DFT results

Within r2SCAN, GaN (P63mc) (wurtzite structure, in biaxial tension in (0001), equal strains in the plane, free along its normal) is found to have a distance between the Ga-N neighbours that the load stretches most (at 0% biaxial strain) of 1.949 Å, a distance between the Ga-N neighbours that the load stretches most (at 0.8% biaxial strain) of 1.958 Å, a distance between the Ga-N neighbours that the load stretches most (at 2% biaxial strain) of 1.973 Å, a distance between the Ga-N neighbours that the load stretches most (at 4% biaxial strain) of 2.001 Å, a distance between the Ga-N neighbours that the load stretches most (at 6% biaxial strain) of 2.029 Å and a distance between the Ga-N neighbours that the load stretches most (at 8% biaxial strain) of 2.058 Å.